Simulation summary

With HSE06 on r2SCAN+rVV10 geometries, we obtain for a free-standing (100) film of 6 cation layers cut from non-polar orthorhombic (Pbcn) Hf0.5Zr0.5O2 (indexed on a 4.9 × 5.7 × 5.2 Å cell, Hf and Zr in alternate planes, with 1 HF taken up on each face per 30 Å² cell) (remark: not checked against measurements; the bare film is only metastable) an energy change from the bare film (per HF taken up, negative if favorable) of -2.407 eV.
With DD-RSH-CAM, we obtain for substitutional silver on the aluminum site in cubic Al8 As7 Sb1 in F-43m (ordered alloy, 16e Wyckoff site, 4-fold As coordination, average bond length 2.48 Å) a highest stable charge of 0.00 e and a lowest stable charge of -2 e.
Calculations on the reaction O-H* + SiH3(NEt2) → O-SiH3* + HNEt2 (first ligand exchange) on amorphous SiO2 with 4.1 OH per nm² (1.45 nm² cell) with RPBE//r2SCAN+rVV10 (remark: r2SCAN+rVV10 missed its lab check on barriers; one patch of a glass that a learned potential made) yield an activation barrier (largest rise from a minimum to a saddle) of 0.60 eV.
Calculations on the first transition state in the aqueous oxidation of the Ge-Si bond of Ge(OSiH3)2(SiH3)-SiH3 (a cluster model of SiGe under its native oxide) by H2O2 (3 further explicit waters, etchant at 1 mol/L, multistep oxidation; at this point: Si-O forms and 2 H transfers) with ωB97M-V/SMD//B3LYP-D4 yield a Ge-Si Wiberg bond order (bond to the leaving group) of 0.86, an intrinsic atomic orbital charge on the central Ge of 0.79 e and an intrinsic atomic orbital charge on the leaving Si of 0.57 e.
Calculations on substitutional selenium on the oxygen site in monoclinic ZrO2 (4-fold Zr-coordinated O site, mean distance 2.21 Å, total magnetic moment 0 μB for q = +4 and 1 μB for q = +3, metastable configuration for q = +3) with HISS (remark: it has rearranged away from the named sites; one charge is never the lowest (negative U); the host also self-traps holes; such values missed their lab check) yield a vertical emission energy if radiative (hole capture at charge +3) of 1.04 eV and a vertical photoionization energy (hole release from charge +4) of 5.42 eV.
Calculations on an N atom (bonded to 2 C and Si) of intact adsorbed SiH3(NEt2) on Ru(0001), with a quarter layer of O in hcp hollows (2×2) (coverage 0.99 per nm²) with PBEsol ΔSCF on r2SCAN+rVV10 geometries (remark: not checked against measurements; at best metastable, as a reacted form is lower; the hole is probably overscreened in this small cell) yield a core-level N 1s binding-energy shift (relative to N bonded to 2 C and Si in gaseous SiH3(NEt2), after adding the adsorbate-free surface's work function) of -0.57 eV.
Calculations on an O atom (neighbours In at 2.16 Å (which has 5 O), In at 2.21 Å (6 O), In at 2.27 Å (6 O), In at 2.29 Å (6 O)) in non-crystalline In-Zn oxide of metal composition In:Zn = 5:1 (non-defective cell, melt-quench realization 4) with r2SCAN (remark: not checked against measurements; a learned potential made the glass) yield an initial-state O 1s binding-energy shift (relative to its element's mean in the defect-free film) of 0.10 eV.
Calculations on substitutional cobalt on the gallium site in beta-Ga2O3 in C2/m (Wyckoff letter i, multiplicity 4, bonded to 6 O, mean bond length 2.00 Å) with HSE06 yield a distance from the Co atom to its nearest neighbour, O (charge +1) of 1.83 Å, a displacement of the Co atom from the lattice site (charge +1) of 0.06 Å, a distance from the Co atom to its nearest neighbour, O (charge 0) of 1.92 Å, a displacement of the Co atom from the lattice site (charge 0) of 0.09 Å, a distance from the Co atom to its nearest neighbour, O (charge -1) of 2.00 Å and a displacement of the Co atom from the lattice site (charge -1) of 0.01 Å.
Calculations on the recoil ejection of HfCl from the surface of monoclinic-phase HfO2 (-111), bare prior to replacing O with 2 Cl (0.8 per square nanometre) (Hf at z_top − 2.45 Å (z_top = highest atom), HfCl kicked as one unit along the outward normal with its shared ligands, bonded to the surface via 6 Hf-O and 1 Cl-Hf, A = 1.31 nm², T = 0 K, 19.76 eV recoil, single trajectory) with r2SCAN molecular dynamics yield an angle of its flight from the normal (as the HfClO2 comes clear) of 18 degrees, a kinetic energy of its lateral motion (as the HfClO2 comes clear) of 0.28 eV, a kinetic energy of its rotation and vibration (as the HfClO2 comes clear) of 0.97 eV, a kinetic energy of the slab (as the HfClO2 comes clear) of 2.28 eV and a largest displacement in the slab (as the HfClO2 comes clear) of 1.38 Å.
Calculations on the reaction (O)2Ti(OiPr)2* + H2O → (O)2Ti(OH)(OiPr)* + iPrOH (co-reactant's ligand exchange; following O-H* + Ti(OiPr)4 → O-Ti(OiPr)3* + iPrOH and then O-H* + O-Ti(OiPr)3* → (O)2Ti(OiPr)2* + iPrOH; the grafted Ti is bonded to two O of the surface) on hydroxylated anatase TiO2(001), with 4.7 terminal OH per nm² (1.28 nm² cell) with ωB97M-V//r2SCAN+rVV10 (remark: r2SCAN+rVV10 missed its lab check on barriers) yield an activation barrier (from the adsorbed state) of 0.37 eV, a transition-state energy (relative to the separated reactants) of -0.22 eV, a reverse barrier (from the adsorbed products) of 0.26 eV and an overall barrier (largest rise from any state to a later one, desorption included) of 0.86 eV.
Calculations on vacancy-mediated iridium diffusion in hexagonal C1 Mo1 in P-6m2 (replacing carbon, with a carbon-site vacancy as its partner) with r2SCAN yield a Bader charge of Ir (in the lowest state) of -0.69 e, a magnetic moment of Ir (in the lowest state) of 0 μB, a relaxation volume (in the lowest state) of 12.2 Å³, a shortest Ir-C distance (in the lowest state) of 2.37 Å and a shortest Ir-Mo distance (in the lowest state) of 2.39 Å.
Calculations on a regular Si atom (as a self-trapping site) near the interface of SiO2 on Si(001) (model 4) (interface 1, depth 1.9 Å into a-SiO2, 4 oxygen neighbors) with HSE06 (remark: one site in one model) yield a net spin moment (charge state 0) of 0.00 μB.
Calculations on a polar Pca2_1 ZrO2(111) slab between the (0001) faces of two ruthenium electrodes shorted together (6 cation planes thick, hcp Ru strained to fit the film, abrupt single-domain model, polarization counted from cubic fluorite, with 1/2 O added and 1/2 H added for each outermost cation at its top interface, polarized toward the top interface, at the interface that the polarization points toward) with r2SCAN+rVV10 (remark: not checked against measurements; the film reconstructed here) yield an areal density of contacts from the film's Zr to the electrode's Ru of 28.4 per nm², a shortest length of contacts from the film's Zr to the electrode's Ru of 3.09 Å and a mean length of contacts from the film's Zr to the electrode's Ru of 3.52 Å.
Calculations on an O atom (bonded to 3 Ga and 1 Zn; 3.19 Å from the defect) at interstitial H (charge -1; as H on metal; nearest metals Ga at 1.6 Å, Ga at 2.3 Å, Ga at 2.6 Å, Ga at 3.0 Å and Ga at 3.2 Å) in non-crystalline Ga-Zn oxide of metal composition Ga:Zn = 5:1 with LAK on r2SCAN geometries (remark: such values missed their lab check; a learned potential made the glass; usually not the lowest form at this charge) yield a quadrupole coupling C_Q of ¹⁷O of -1.81 MHz.
Calculations on an ordered monolayer of the carboxylic acid C12H25NO2 (R-COOH → RCOO* + H*, R = 11-aminoundecyl, H* on a surface anion) on uncovered (10-10) surface of hexagonal wurtzite-type ZnO (Γ = 3.98 molecules nm⁻², 2/cell) with rev-vdW-DF2 yield a number of gauche bonds in the tails of 0 per cell, a mean number of bonds to the surface of 2 per molecule and a mean bond length from the molecule's O to the surface's Zn of 2.08 Å.
Calculations on a pair made of substitutional magnesium on the gallium site and substitutional indium on the gallium site in Ga1 N1 (q = 0, S = 1/2, approximately C1 symmetry) with r2SCAN on HSE06 geometries (remark: may not be the lowest state of this charge; the cell is far too small for this state; sensitive to the k-mesh) yield a net spin on all the Ga atoms of -0.04 electrons, a net spin on all the In atoms of 0.00 electrons, a net spin on all the Mg atoms of 0.00 electrons and a net spin on all the N atoms of 1.04 electrons.
Calculations on ScCp2Cl adsorbed on Al/Sc-terminated Al3Sc(111) precovered with 10.3 H per nm² (surface cell area 2.03 nm²) with rev-vdW-DF2 (remark: this method missed its lab check on clean surfaces) yield an adsorption energy (negative if bound) of -1.15 eV and a change in adsorption energy from the clean surface (positive if weaker) of 0.25 eV.
Calculations on an O vacancy with added 2 H near the interface of Si4O5N2 on Si(001) (4.7 Å into the amorphous Si4O5N2 from interface 1) with HSE06 (remark: one site in one model; shallow levels aren't counted; its depth differs with its charge) yield a stable charge across the gap of Si of 0.00 e.
With rev-vdW-DF2, we obtain for the surface step MoOCl3* + H* → MoOCl2* + HCl* on an Mo(110) slab carrying 10.7 preadsorbed H atoms per nm² (surface cell area 1.12 nm²) (remark: this method missed its lab check on clean surfaces' barriers; it may split as it lands; the barrier may be too high, as the path starts above the reactants' lowest state; the path's real top is probably higher; only an estimate, as no saddle converged) an activation barrier from the separately adsorbed reactants of 2.34 eV.
Calculations on I-substituted ZnTe (F-43m, 3.12% I occupancy on the Te site, 5.6×10²⁰ cm⁻³) (neutral dopants in a periodic supercell, undoped r2SCAN+rVV10 lattice parameters) with r2SCAN (remark: not checked against measurements) yield a change from spin-orbit coupling in the Fermi level's depth in the band (undoped host with as many electrons in rigid bands) of -0.003 eV.
With r2SCAN+rVV10, we obtain for the reaction BH2* → BH* + H* (decomposition of an adsorbed fragment; the group's H moves to a surface Si atom that is three or more bonds from its site, and its B atom bonds to a surface Si atom that is two bonds from its site) at the two atoms of one dimer (Si-BH2 and Si-H) on otherwise clean silicon (001)-2×1 surface with one carbon atom just beneath the site (2.36 nm² surface cell) (remark: this method missed its lab check on barriers; may be too high, as neighbouring dimers tilt alike at a saddle; the surface rearranged as it relaxed) an activation barrier of 0.87 eV.
Calculations on Ni(dmap) adsorbed on Ni/Si-terminated NiSi(111) precovered with 10.4 O per nm² (1.54 nm² cell, dmap: 1-dimethylamino-2-propoxide) with r2SCAN+rVV10//rev-vdW-DF2 (remark: the same calculation in rev-vdW-DF2 missed its lab check on clean surfaces; the surface itself rearranges; the layer rearranges into a lower form than its reference; the layer has a lower arrangement that the search missed; may include a further rebuilding of the surface) yield a formation energy (against Ni(s), CH4(g), H2O(g), NH3(g) and H2(g)) of 2.07 eV.
With r2SCAN+rVV10, we obtain for the band of the Al-O stretch of O bonded to two Al and Hf (mixed with the Hf-O stretch of O bonded to two Al and Hf; one mode per cell) at the reacting site before the step O-H* + O-Hf(OH)3* → (O)2Hf(OH)2* + H2O (earlier: HfCl4 binds at O-H and loses Cl as HCl, then H2O replaces the grafted group's Cl with OH, releasing HCl (three times)) on OH-terminated α-Al2O3(0001) with 15.3 bridging OH nm⁻² (cell area 1.4 nm²) a mean length of the stretching bonds of 1.801 Å, a Cartesian force constant between the bond's two atoms (along the bond) of 10.0 eV/Å² and a share of the named motion in the band of 50 %.
With r2SCAN on r2SCAN+rVV10 geometries, we obtain for a surface Mg atom (bonded to 5 O; 2.2 Å below the adsorbate-free surface's top heavy atom) beside intact adsorbed TaCl5 on bare MgO (100) substrate (coverage = 0.71/nm2) (remark: a bond of the surface opens) a Bader charge of Mg (ground state) of 1.66 e and a Bader charge of Mg (with the core hole, counting its charge) of 2.25 e.
With r2SCAN+rVV10 on rescaled rev-vdW-DF2 geometries, we obtain for interstitially dissolved O in the subsurface region of Ti5Si3(0001) terminated by Si and Ti (2.1 O/nm², most stable site at a depth of 2.15–4.3 Å) (remark: the same calculation in rev-vdW-DF2 missed its lab check on pure metals; the slab may have a lower magnetic state) an absorption energy (O taken from gaseous H2O minus H2, negative if exothermic) of -3.67 eV and an energy relative to O on the surface of -0.38 eV.
Calculations on Cl substituting for Ir at the IrAl(110)/Ta-terminated WC-type TaN(0001) coincidence interface (most open Ir site, solute density 1/1.14 nm⁻², coincidence cell 9:16, twist 5.9°, ε(TaN) = -0.4%, -4.2%) with r2SCAN (remark: not checked against measurements; an idealized interface, with no sites tried inside the TaN) yield a segregation energy from a substitutional site in bulk IrAl (negative if bound) of -1.37 eV.
With r2SCAN, we obtain for an In atom (bonded to 5 O; to 6 O without the defect; 3.92 Å from the defect) at an O vacancy holding two H (charge +2; as one H on metal and a hydroxyl; the missing O was bonded to 1 In and 2 Ga; nearest metals Ga at 1.8 Å, Ga at 2.0 Å, In at 2.6 Å, In at 3.3 Å and In at 3.3 Å) in non-crystalline In-Ga oxide of metal composition In:Ga = 2:1 (remark: not checked against measurements; a learned potential made the glass; includes a lasting rearrangement of the glass; without the cell's charged background, about 0.2 eV higher per unit of positive charge; with the core hole its sign may differ) an initial-state In 1s binding-energy shift (relative to its element's mean in the defect-free film) of 0.11 eV and an initial-state In 1s binding-energy shift (relative to the same atom without the defect) of 0.32 eV.
Calculations on a substrate-free HfO2 film with a thickness of 6 cation layers, cut parallel to the (100) plane of the polar Pca21 crystal (polar axis: c, supercell: 1×2 (51 Å²), surfaces: bare, defects per supercell: 2 Sm_Hf + 1 V_O, dopant position: second cation layer) with LDA on r2SCAN+rVV10 geometries (remark: not checked against measurements) yield a solution energy (taking up bixbyite Sm2O3 and giving off monoclinic HfO2) of 0.403 eV per Sm and a change on doping in the vacuum-level step (face near the dopants minus far face) of -0.61 eV.
With DD-RSH-CAM, we obtain for Mn on Ti's site in rhombohedral BaTiO3 in R3m a distance from the Mn atom to its nearest neighbour, O (charge -1) of 1.87 Å, a displacement of the Mn atom from the lattice site (charge -1) of 0.11 Å, a distance from the Mn atom to its nearest neighbour, O (charge -2) of 2.17 Å, a displacement of the Mn atom from the lattice site (charge -2) of 0.13 Å, a distance from the Mn atom to its nearest neighbour, O (charge -3) of 2.15 Å and a displacement of the Mn atom from the lattice site (charge -3) of 0.14 Å.
With PBE0-D3(BJ)//ωB97X-D3(BJ), we obtain for the gas-phase ion-pair process e⁻ + Co(OAc)3 → Co(OAc)2⁺ + OAc⁻ + e⁻ (remark: not checked against measurements) a thermochemical threshold energy at 0 K of 7.42 eV.
Calculations on GeTe in R3m (polar rhombohedral structure, in compression along [0001], other stresses relaxed) with r2SCAN yield a strain energy (at 0.8% compressive strain) of 0.1 meV/atom, a strain energy (at 2% compressive strain) of 0.8 meV/atom, a strain energy (at 4% compressive strain) of 4.0 meV/atom and a strain energy (at 6% compressive strain) of 9.9 meV/atom.
Calculations on the reaction Si2Cl6(g) → Si2Cl5* + Cl* (dissociative adsorption) at the two atoms of one dimer (bare Si and bare Si) on silicon (001)-2x1 passivated with chlorine except at the sites involved (2.36 nm² supercell) with transition-state theory on HSE06-D3(BJ)//r2SCAN+rVV10 with a ωB97M-V cluster correction (remark: r2SCAN+rVV10 missed its lab check on barriers) yield a log10 of the rate constant of crossing the barrier in s⁻¹ (from the adsorbed state, 800 °C) of 9.0 and a log10 of the rate constant of crossing the barrier in s⁻¹ (from the adsorbed state, 1000 °C) of 9.5.